DFT (r2SCAN) run on ordered Hf₀.₅Zr₀.₅C (R-3m, #166) finished: shear modulus = 183 GPa, Young's modulus = 436 GPa, Poisson ratio = 0.19, density = 9.54 g/cm³, hydrostatic bulk modulus = 238 GPa, universal anisotropy index = 0.01
DFT (r2SCAN) run on Y₃Ga₁₂Al (P4/mmm, #123) finished: permittivity at 633 nm (ε1) = -27, permittivity at 633 nm (ε2) = 32
DFT (r2SCAN) run on Li₇SbO₆ (R3, #146) finished: field gradient Vzz (Sb) = -1.21 ×10²¹ V/m², field gradient's asymmetry (Sb) = 0.00, quadrupole coupling size (Sb) = 15.9 MHz, highest NQR line (Sb) = 4.76 MHz
DFT (r2SCAN) run on Ta₃CoAl₂C (Fd-3m, #227) finished: net magnetic moment = 0.00 μB/atom
DFT (r2SCAN) run on BaCu₂Si (Pmmn, #59) finished: colour CIELAB (L*) = 77, colour CIELAB (a*) = 0.00, colour CIELAB (b*) = 11, colour CIELAB (C*) = 11
DFT (r2SCAN) run on TaPd₂Au₂ (C2/m, #12) finished: mean interband ε2 from 800 to 2500 nm = 25
r²SCAN+rVV10 run on C16H9BCl4F2N2O (P-1) finished: energy above hull = 298 meV/atom, cohesive energy = 5.18 eV/atom, density = 1.72 g/cm³
DFT (r2SCAN) run on MnRh2Al3 (P4/mmm) finished: electrons per atom (filled shells, Mn 3d) = 5.9, band centre from the Fermi level (filled shells, Mn 3d) = -2.32 eV, electrons per atom (filled shells, Rh 4d) = 8.5, band centre from the Fermi level (filled shells, Rh 4d) = -3.32 eV, electrons per atom (filled shells, Al 3p) = 2.2, band centre from the Fermi level (filled shells, Al 3p) = -4.30 eV
r²SCAN+U run on copper pyroarsenate (Cu₂As₂O₇) (C2/m, #12) finished: quadrupole coupling size (As) = 111 MHz, highest NQR line (As) = 56.1 MHz
DFT (r2SCAN) run on Ca(BF₄)₃ (P6₃/m, #176) finished: field gradient Vzz (Ca) = -0.47 ×10²¹ V/m², field gradient's asymmetry (Ca) = 0.00, quadrupole coupling size (Ca) = 0.462 MHz, highest NQR line (Ca) = 0.099 MHz, field gradient Vzz (B) = -0.30 ×10²¹ V/m², field gradient's asymmetry (B) = 0.58
DFT (r2SCAN) run on TaCoAl5 (P4/mmm) finished: field gradient Vzz (Ta) = -10.3 ×10²¹ V/m², field gradient's asymmetry (Ta) = 0.00, quadrupole coupling size (Ta) = 787 MHz, highest NQR line (Ta) = 169 MHz, field gradient Vzz (Co) = 2.94 ×10²¹ V/m², field gradient's asymmetry (Co) = 0.00
DFT (r2SCAN) run on Sc₂Fe₃Rh (P6₃/mmc, #194) finished: states at the Fermi level per eV per atom of its element (Sc 3d) = 0.38, states at the Fermi level per eV per atom of its element (Fe 3d) = 0.50, states at the Fermi level per eV per atom of its element (Rh 4d) = 0.34
DFT (r2SCAN) run on HgGaAlS₄ (I-4, #82) finished: energy above hull = 1 meV/atom, cohesive energy = 3.50 eV/atom, density = 4.43 g/cm³, formation energy with spin-orbit coupling = -0.836 eV/atom
DFT (r2SCAN) run on Li₈PbSn₂ (R-3m, #166) finished: formation energy = -0.42 eV/atom
DFT (r2SCAN) run on TiWFe₄ (F-43m, #216) finished: states at Fermi level with spin-orbit coupling = 1.00 per eV per atom, cohesive energy with spin-orbit coupling = 5.08 eV/atom
DFT (r2SCAN) run on SrHBr (P4/nmm) finished: r2SCAN gap without the coupling = 4.27 eV